Computed values

gaseous CoOCl2 | ωB97M-V//ωB97X-D3(BJ) | energy of the sextet relative to the quartet: 21.6 kJ/mol